Simulation summary

- ferroelectric orthorhombic phase of ZrO2 with 6.25% Ce on cation sites, the dopants filling neighbouring cation layers perpendicular to [010] one after another, stress-free conditions, Zr30Ce2O64 computational cell, 32 formula units reversing polarization by the lowest-barrier unconstrained path located: HSE06 on r2SCAN+rVV10 geometries (remark: not checked against measurements; its saddle is one of uniform reversal) polarisation switching barrier 30.9 meV per formula unit
- polar orthorhombic (Pca21) HfO2 with Ti on 6.25% of the cation sites, (111) film at +2% biaxial strain, one quasi-random Hf30Ti2O64 cell, lowest unconstrained path found for polarization reversal in 32 formula units: r2SCAN (remark: not checked against measurements) polarisation switching barrier 43.4 meV per formula unit
- Pca2_1 HfO2:(Y,Gd) with 3.12% Y and 3.12% Gd on the cation sublattice and 1.56% charge-compensating V_O on the O sublattice, zero external stress, single Hf30YGdO63 SQS cell, concerted ferroelectric switching by O migration across the cation layers via Pbcm: PBEsol (remark: not checked against measurements) polarisation switching barrier 162.2 meV per formula unit, ΔE between final and initial polarization states, E_final − E_initial, with dopants kept on their original sites 2.9 meV per formula unit, P_s = ΔP/2 along the c axis 67.0 μC/cm²
- wurtzite Ga0.75Sc0.25N with Y on 4.17% of the cation sites, stress-free, one quasi-random Ga34Sc12Y2N48 cell, lowest unconstrained path found for polarization reversal in 48 formula units: r2SCAN (remark: not checked against measurements) polarisation switching barrier 82.1 meV per formula unit
- wurtzite ZnO alloyed with Mg at 50% of the cation sites, (0001)-oriented film at +3% epitaxial strain, biaxial, one Zn24Mg24O48 special quasirandom structure, uniform switching through the hexagonal layered (h-BN-type) phase: r2SCAN (remark: not checked against measurements) polarisation switching barrier 32.7 meV per formula unit, ΔE between final and initial polarization states, E_final − E_initial, with dopants kept on their original sites 0.0 meV per formula unit
- wurtzite AlN with B on 8.33% of the cation sites, (0001) film at -3% biaxial strain, one quasi-random Al44B4N48 cell, uniform polarization reversal through the layered hexagonal structure: r2SCAN+rVV10 (remark: not checked against measurements) polarisation switching barrier 590.7 meV per formula unit, ΔE between final and initial polarization states, E_final − E_initial, with dopants kept on their original sites 0.0 meV per formula unit
- vacancy-compensated Sr-doped Pca2₁ ZrO2, Sr on 3.12% of cation sites and vacancies on 1.56% of O sites, (001) film, biaxial strain ε = -1%, one Zr31SrO63 quasirandom cell, lowest-lying unconstrained +P to −P path found, 32 f.u.: r2SCAN (remark: not checked against measurements) polarisation switching barrier 28.4 meV per formula unit
- Pca2_1 Hf0.5Zr0.5O2:(La,Ti) with 6.25% La and 3.12% Ti on the cation sublattice and 1.56% charge-compensating V_O on the O sublattice, zero stress, single Zr15Hf14La2TiO63 SQS, lowest-energy unconstrained switching path found, 32 f.u. reversed: r2SCAN (remark: not checked against measurements) polarisation switching barrier 21.0 meV per formula unit
- Hf0.5Zr0.5O2:(Gd,F) in the polar Pca2₁ phase, 3.12% cation-site Gd and 1.56% anion-site F, stress-free, one SQS (Zr16Hf15GdO63F), homogeneous switching, polar layers become spacers and spacers become polar: r2SCAN (remark: not checked against measurements; another path to the same state is lower) polarisation switching barrier 71.2 meV per formula unit
- polar Pca2₁ phase of ZrO2 with 6.25 cat.% Ti, (001) film, 0% biaxial strain, Zr30Ti2O64 SQS cell, homogeneous polarization switching via Pbcm with O crossing the cation planes: HSE06 on r2SCAN+rVV10 geometries (remark: not checked against measurements) polarisation switching barrier 155.6 meV per formula unit
- vacancy-compensated Sc-doped Pca2₁ ZrO2, Sc on 6.25% of cation sites and vacancies on 1.56% of O sites, (111) film, biaxial strain ε = +2%, one Zr30Sc2O63 quasirandom cell, lowest-lying unconstrained +P to −P path found, 32 f.u.: r2SCAN (remark: not checked against measurements) polarisation switching barrier 11.9 meV per formula unit
- wurtzite GaN with Si on 18.8% of the cation sites and compensating vacancies on 6.25% of the cation sites, stress-free, one quasi-random Ga36Si9N48 cell, lowest unconstrained path found for polarization reversal in 48 formula units: r2SCAN (remark: not checked against measurements) polarisation switching barrier 89.9 meV per formula unit
- polar Pca2₁ phase of Hf0.5Zr0.5O2 with 6.25 cat.% Ge, (111) film, +2% biaxial strain, Hf15Zr15Ge2O64 SQS cell, homogeneous polarization switching via Pbcm with O crossing the cation planes: r2SCAN (remark: not checked against measurements) polarisation switching barrier 212.6 meV per formula unit, ΔE between final and initial polarization states, E_final − E_initial, with dopants kept on their original sites 4.9 meV per formula unit, P_s = ΔP/2 along the c axis 86.6 μC/cm²
- Pca2_1 Hf0.5Zr0.5O2:(Al,Ce) with 6.25% Al and 3.12% Ce on the cation sublattice and 1.56% charge-compensating V_O on the O sublattice, zero external stress, single Zr15Hf14Al2CeO63 SQS cell, concerted ferroelectric switching by O migration across the cation layers via Pbcm: r2SCAN+rVV10 (remark: not checked against measurements) polarisation switching barrier 146.5 meV per formula unit, ΔE between final and initial polarization states, E_final − E_initial, with dopants kept on their original sites 25.3 meV per formula unit, P_s = ΔP/2 along the c axis 74.3 μC/cm²
- vacancy-compensated Ca-doped Pca2₁ Hf0.5Zr0.5O2, Ca on 3.12% of cation sites and vacancies on 1.56% of O sites, (111) film, +3% biaxial strain, Zr16Hf15CaO63 SQS cell, homogeneous polarization switching via Pbcm with O crossing the cation planes: PBEsol (remark: not checked against measurements) polarisation switching barrier 159.1 meV per formula unit, ΔE between final and initial polarization states, E_final − E_initial, with dopants kept on their original sites -3.2 meV per formula unit, P_s = ΔP/2 along the c axis 73.6 μC/cm²
- polar orthorhombic (Pca21) ZrO2 with La on 3.12% of the cation sites and Ta on 3.12% of the cation sites, unstressed, one Zr30LaTaO64 SQS, uniform polarization inversion, polar → tetragonal → reversed polar: PBEsol (remark: not checked against measurements) polarisation switching barrier 36.4 meV per formula unit, ΔE between final and initial polarization states, E_final − E_initial, with dopants kept on their original sites -3.7 meV per formula unit, P_s = ΔP/2 along the c axis 53.2 μC/cm²
- vacancy-compensated Ba-doped Pca2₁ HfO2, Ba on 3.12% of cation sites and vacancies on 1.56% of O sites, (001) film, +1% biaxial strain, Hf31BaO63 SQS cell, homogeneous polarization switching via Pbcm with O crossing the cation planes: r2SCAN+rVV10 (remark: not checked against measurements) polarisation switching barrier 162.3 meV per formula unit, ΔE between final and initial polarization states, E_final − E_initial, with dopants kept on their original sites -0.1 meV per formula unit, P_s = ΔP/2 along the c axis 66.2 μC/cm²
- Hf0.5Zr0.5O2:Ge (polar orthorhombic, Pca2_1) with Ge on 6.25% of cation sites and 3.12% of O sites vacant, the vacancies uncompensated, stress-free, one SQS (Hf15Zr15Ge2O62), homogeneous switching, polar layers become spacers and spacers become polar: PBEsol (remark: not checked against measurements) polarisation switching barrier 56.5 meV per formula unit, ΔE between final and initial polarization states, E_final − E_initial, with dopants kept on their original sites 38.9 meV per formula unit, P_s = ΔP/2 along the c axis 44.5 μC/cm²
- vacancy-compensated Y-doped Pca2₁ ZrO2, Y on 6.25% of cation sites and vacancies on 1.56% of O sites, (001) film, +1% biaxial strain, Zr30Y2O63 SQS cell, homogeneous polarization switching with polar and spacer layers interchanged: HSE06 on r2SCAN+rVV10 geometries (remark: not checked against measurements) polarisation switching barrier 29.6 meV per formula unit
- Pca2_1 ZrO2:(Y,Si) with 6.25% Y and 3.12% Si on the cation sublattice and 1.56% charge-compensating V_O on the O sublattice, zero external stress, single Zr29Y2SiO63 SQS cell, concerted ferroelectric switching by O migration across the cation layers via Pbcm: r2SCAN+rVV10 (remark: not checked against measurements) polarisation switching barrier 124.5 meV per formula unit, ΔE between final and initial polarization states, E_final − E_initial, with dopants kept on their original sites 9.6 meV per formula unit, P_s = ΔP/2 along the c axis 71.5 μC/cm²
- polar orthorhombic (Pca21) ZrO2 with Y on 6.25% of the cation sites and Ta on 6.25% of the cation sites, (001) film, biaxial strain ε = 0%, one Zr28Y2Ta2O64 quasirandom cell, lowest-lying unconstrained +P to −P path found, 32 f.u.: PBEsol (remark: not checked against measurements; its saddle is one of uniform reversal) polarisation switching barrier 32.5 meV per formula unit
- wurtzite GaN alloyed with Y at 33.3% of the cation sites, (0001) film, biaxial strain ε = -3%, one Ga32Y16N48 quasirandom cell, lowest-lying unconstrained +P to −P path found, 48 f.u.: LDA (remark: not checked against measurements) polarisation switching barrier 54.5 meV per formula unit
- polar orthorhombic (Pca21) Hf0.5Zr0.5O2 with Te on 3.12% of the cation sites, stress-free, one quasi-random Zr16Hf15TeO64 cell, uniform polarization reversal with the polar and spacer layers swapping roles: PBEsol (remark: not checked against measurements; another path to the same state is lower) polarisation switching barrier 96.1 meV per formula unit
- vacancy-compensated Al-doped Pca2₁ HfO2, Al on 6.25% of cation sites and vacancies on 1.56% of O sites, (111) film, +1% biaxial strain, Hf30Al2O63 SQS cell, homogeneous polarization switching with polar and spacer layers interchanged: r2SCAN (remark: not checked against measurements) polarisation switching barrier 41.9 meV per formula unit, ΔE between final and initial polarization states, E_final − E_initial, with dopants kept on their original sites 24.1 meV per formula unit, P_s = ΔP/2 along the c axis 39.4 μC/cm²
- wurtzite AlN with In on 4.17% of the cation sites, stress-free, one quasi-random Al46In2N48 cell, uniform polarization reversal through the layered hexagonal structure: HSE06 on r2SCAN+rVV10 geometries (remark: not checked against measurements) polarisation switching barrier 247.4 meV per formula unit
- polar orthorhombic (Pca21) HfO2 with Lu on 12.5% of the cation sites and Nb on 12.5% of the cation sites, stress-free, one quasi-random Hf24Lu4Nb4O64 cell, uniform polarization reversal with oxygen crossing the cation planes, through Pbcm: HSE06 on r2SCAN+rVV10 geometries (remark: not checked against measurements) polarisation switching barrier 174.9 meV per formula unit
- HfO2, polar orthorhombic phase (Pca21), (001) film, -1% biaxial strain, lowest-barrier unconstrained switching path found, 32 f.u.: PBEsol (remark: not checked against measurements) polarisation switching barrier 32.8 meV per formula unit
- wurtzite Ga0.75Sc0.25N alloyed with La at 2.08% of the cation sites, zero stress, single Ga35Sc12LaN48 SQS, lowest-energy unconstrained switching path found, 48 f.u. reversed: PBEsol (remark: not checked against measurements) polarisation switching barrier 89.2 meV per formula unit
- vacancy-compensated Pb-doped Pca2₁ HfO2, Pb on 3.12% of cation sites and vacancies on 1.56% of O sites, unstressed, one Hf31PbO63 SQS, uniform polarization inversion, polar → tetragonal → reversed polar: PBEsol (remark: not checked against measurements; the tetragonal structure is no minimum here, so the path may pass by others) polarisation switching barrier 78.4 meV per formula unit, ΔE between final and initial polarization states, E_final − E_initial, with dopants kept on their original sites 39.1 meV per formula unit, P_s = ΔP/2 along the c axis 49.6 μC/cm²
- polar Pca2₁ phase of Hf0.5Zr0.5O2 with 6.25 cat.% Ce, (111) film, -1% biaxial strain, Hf15Zr15Ce2O64 SQS cell, homogeneous polarization switching via Pbcm with O crossing the cation planes: r2SCAN (remark: not checked against measurements) polarisation switching barrier 154.4 meV per formula unit, ΔE between final and initial polarization states, E_final − E_initial, with dopants kept on their original sites 3.1 meV per formula unit, P_s = ΔP/2 along the c axis 68.8 μC/cm²
- polar orthorhombic (Pca21) Hf0.5Zr0.5O2 with Al on 3.12% of the cation sites and Ta on 3.12% of the cation sites, unstressed, one Hf15Zr15AlTaO64 SQS, uniform polarization inversion, polar → tetragonal → reversed polar: PBEsol (remark: not checked against measurements) polarisation switching barrier 46.9 meV per formula unit, ΔE between final and initial polarization states, E_final − E_initial, with dopants kept on their original sites 0.3 meV per formula unit, P_s = ΔP/2 along the c axis 52.2 μC/cm²
- wurtzite AlN alloyed with B at 4.17% of the cation sites, (0001) film, biaxial strain ε = +3%, one Al46B2N48 quasirandom cell, lowest-lying unconstrained +P to −P path found, 48 f.u.: PBEsol (remark: not checked against measurements) polarisation switching barrier 72.3 meV per formula unit